DFT results

Compound, System, Functional, Remark, Result
CCHCHCCHCO* dissociation into CHCCHCHC* and CO* on Rh(211), -, r2SCAN+rVV10//rev-vdW-DF2, the same calculation in rev-vdW-DF2 missed its lab check; the slab's lower magnetic state isn't used, activation barrier from the adsorbed reactant 0.63 eV
bond scission of adsorbed WOBr₂ that gives WOBr* and Br* on tungsten (110), -, r2SCAN+rVV10//rev-vdW-DF2, the same calculation in rev-vdW-DF2 missed its lab check; an earlier saddle may be higher; the top lies below the separated reactants or products, activation barrier from the adsorbed reactant -0.06 eV
the reaction Ru(EtCp)* → Ru(cyclo[C(CHCH3)CHCHCHCH])* + H* on Al-terminated RuAl(100), -, optB88-vdW//rev-vdW-DF2, the same calculation in rev-vdW-DF2 missed its lab check, activation barrier from the adsorbed reactant 1.18 eV
the reaction Al(iPr-amd)(C2H5)2* → Al(iPr-amd)(C2H5)* + C2H5* on Al-terminated θ-CuAl2(001), "iPr-amd: N,N'-diisopropylacetamidinate", rev-vdW-DF2, this method missed its lab check, activation barrier from the adsorbed reactant 0.71 eV; energy of the transition state relative to the gas-phase reactant -0.29 eV
elementary step cyclo[CCCCHCHCH]* ⟶ CCHCHCHCC* on the Al-terminated (110) facet of Al₃Ti, -, optB88-vdW//rev-vdW-DF2, the same calculation in rev-vdW-DF2 missed its lab check; the saddle has no imaginary mode on a rigid slab, activation barrier from the adsorbed reactant 1.09 eV
elementary step CH₃CH(CH₂)CH₃* → CH₃CH(CH₂)CH₂* + H* at the Al/Ir-terminated (110) surface of IrAl, -, RPBE//rev-vdW-DF2, -, activation barrier from the adsorbed reactant 0.61 eV
bond scission of adsorbed SiH₂F₂ that gives SiH₂F* and F* on molybdenum (110), -, rev-vdW-DF2, this method missed its lab check; it probably has a faster way to split, activation barrier from the adsorbed reactant 0.49 eV; energy of the transition state relative to the gas-phase reactant -1.60 eV
reaction Mo((CH3)3CN)(NH3)* → Mo((CH3)3CN)* + NH3* on Mo/N-terminated β-Mo2N(001), -, rev-vdW-DF2, this method missed its lab check, activation barrier from the adsorbed reactant 0.71 eV